crystal  space group  case  experiment  method  remark  result
ordered ZnS0.625Se0.375  P3m1  (0001) biaxial strain, ε = -1%  -  r2SCAN meta-GGA  -  conduction-band effective mass 0.17 m₀
Fe1 Pt3  Cmmm  (001) biaxial strain, ε = +3%  unstrained Fe1 Pt3 (disordered, Fm-3m): saturation moment per atom = 1 μB (disordered by plastic deformation, 24.9 at.% Fe)  LDA (VWN)  -  magnetic moment 0.98 μ_B/atom
CoNi2Si6  P-3m1  +6.75% shear strain between [1-100] and [0001]  -  r2SCAN meta-GGA  -  theoretical bandgap energy 0.00 eV
alpha-tungsten silicide  -  -  -  rSCAN  doubtful: it includes the strain energy of another functional's geometry  total energy with respect to the P6222 structure -61.28 meV atom⁻¹
Ge2Y2Te5  P-3m1  -  -  rVV10  -  ΔE_f -0.77 eV per atom
GeSSe  P3m1  -  -  optB88-vdW  -  shear modulus (VRH average) 19.81 GPa; Hill Young's modulus E_H 50.61 GPa; elastic stiffness c11 118.9 GPa; elastic stiffness c12 39.36 GPa; elastic stiffness c13 17.07 GPa; elastic stiffness c33 32.60 GPa
Fe1 Ni3  Pm-3m  at the lattice parameters of FePd3  -  GGA-PBE  -  average nearest-neighbor distance 2.749 Å; average Ni-site bond length (12 nearest neighbors) 2.749 Å
Al1 As2 Ga2 Sb1  P3m1  -  -  PBE0+D3(BJ)-ATM  -  theoretical direct band gap 1.286 eV
Ge4SSeTe2  P2/m  -  -  PET-OMat-S (machine-learned potential)  -  incompressibility 49 GPa
AgCuI2  P3m1  -  -  SevenNet-l3i5+D3(BJ) (machine-learned potential)  -  incompressibility 36 GPa
Ca1 O6 Pb1 Sn2  P4mm  -  -  GGA-PBEsol  -  ΔE_f -1.85 eV per atom
C2 Si1 Zr1  P3m1  -  -  GGA-PBE  doubtful  cell length c 11.13 Å
ordered Hg0.2Zn0.8S0.6Se0.4  R3m  -  -  Stillinger-Weber (force field)  without LO-TO splitting  highest-frequency Γ mode without LO–TO splitting 456 cm⁻¹
P1 Te3 Y4  Pm-3m  -  -  GGA-PBE  -  incompressibility 68 GPa
BaSrTi2O6  Fm-3m  -  -  PET-OMAD-S+D3(BJ) (machine-learned potential)  -  atomic volume 11.9 A^3/atom
ordered Hf0.5Ti0.5S2  P-4m2  -  -  MACE-MPA-0 (machine-learned potential)  -  elastic stiffness c11 119.2 GPa; elastic stiffness c12 118.4 GPa; elastic stiffness c13 57.00 GPa; elastic stiffness c33 112.3 GPa; elastic stiffness c44 -171.5 GPa
ordered Ge0.25Si0.75C  P3m1  uniaxial [0001] strain of +1.5%, laterally clamped  -  GGA-PBEsol  -  hole effective mass (harmonic mean over directions) 0.570 m₀; ΔE vs. the undeformed cell 3.699 meV atom⁻¹; axial stress under uniaxial loading (tensile positive) 7.557 GPa
Y2CoNiO6  P4mm  -  -  GGA-PBEsol  -  density of states within about 0.2 eV of the Fermi energy 0.469 states/eV per atom; spin polarization ratio near the Fermi energy -42.27 %; maximum spin magnetic moment on a single atom 0.288 μ_B
Ce1 O1 Te1  F-43m  -  -  SevenNet-0 (machine-learned potential)  -  ΔE_f -1.31 eV per atom
InGaB2N4  I-4  at 10 GPa  -  PET-MAD-S 1.6 (machine-learned potential)  -  atomic volume 8.6 A^3/atom
Fe7 Ru1  P-6m2  at p = 8 GPa  -  r2SCAN meta-GGA  doubtful  density of states within about 0.2 eV of the Fermi energy 1.038 states/eV per atom
Cr2 Hf1 N3  I4/mmm  -  -  GGA-PBE  -  atomic volume 10.2 A^3/atom
Mo1 Re1 S4  Pm  -  -  DFT-LDA  -  atomic volume 16.6 A^3/atom
Ga3 Hf3 Ti2  P6_3/mcm  (0001) biaxial strain, ε = +1.2%  -  PET-OMAD-S (machine-learned potential)  -  ΔE vs. the undeformed cell 3.961 meV atom⁻¹; average in-plane stress (σ_xx + σ_yy)/2 (tensile > 0) 2.882 GPa